{"formula": "Be2TeSe", "sg": "Pna21", "xc": "r2SCAN+rVV10", "volume [Å³ per atom]": 19.6}